Within DFT (PBE), a neutral vacant Ga site (site 2 of 3) in Ga3AlO6 (Cm, no. 8) (40-atom cell, from the pure elements) is found to have a formation energy of 8.94 eV. A neutral Sn-on-S antisite in PbSnSSe (R3m) (28-atom cell, from the pure elements) was studied in r2SCAN meta-GGA (remark: doubtful: it includes the strain energy of another functional's geometry), where its formation energy equals 2.61 eV.